Simulation summary

[rev-vdW-DF2] the reaction CH2C(CH)CH2* → CH2CCH* + CH2* on Al-terminated Ni2Al3(10-11): C···C distance in the TS, breaking bond = 1.94 angstrom, TS imaginary mode frequency with a frozen slab (absolute value) = 367 cm⁻¹, total net Bader charge of the adsorbed species in the TS geometry = -3.44 e, ΔZPE‡ (forward) = -0.11 eV